Calculated properties

## interface of Ge with In<sub>0.4375</sub>Al<sub>0.0625</sub>Ga<sub>0.5</sub>P, (110) orientation, at the in-plane lattice constant of GaAs
HSE06+SOC results
hole barrier from Ge into In<sub>0.4375</sub>Al<sub>0.0625</sub>Ga<sub>0.5</sub>P: 1.027 eV
calculated energy gap of Ge: 0.711 eV
calculated energy gap of In<sub>0.4375</sub>Al<sub>0.0625</sub>Ga<sub>0.5</sub>P: 2.045 eV

## interface of AlN with Ga<sub>0.5</sub>Al<sub>0.5</sub>N, (0001) orientation, at the in-plane lattice constant of AlN
HSE06+SOC results
remark: this method failed a lab check: barrier for holes
hole barrier from AlN into Ga0.5Al0.5N: -0.447 eV

## interface of Y0.5La0.5InO3 with LaIn0.5Sc0.5O3, (001) orientation, at the in-plane lattice constant of LaIn0.5Sc0.5O3
a dielectric-dependent hybrid+SOC results
hole barrier from Y0.5La0.5InO3 into LaIn0.5Sc0.5O3: 0.023 eV
calculated energy gap of Y0.5La0.5InO3: 4.731 eV
calculated energy gap of LaIn0.5Sc0.5O3: 6.361 eV

## YGaO3/Na0.5Ag0.5SbO3 on Na0.5Ag0.5SbO3(001)
a dielectric-dependent hybrid+SOC results
hole barrier from YGaO<sub>3</sub> into Na<sub>0.5</sub>Ag<sub>0.5</sub>SbO<sub>3</sub>: -0.829 eV
calculated energy gap of YGaO<sub>3</sub>: 6.164 eV
calculated energy gap of Na<sub>0.5</sub>Ag<sub>0.5</sub>SbO<sub>3</sub>: 1.638 eV